FeCoTe2 in P-3m1 by rev-vdW-DF2 (remark: doubtful: it includes the strain energy of another functional's geometry) -> energy of mixing from CoTe and FeTe in the P63/mmc structure -0.643 meV/atom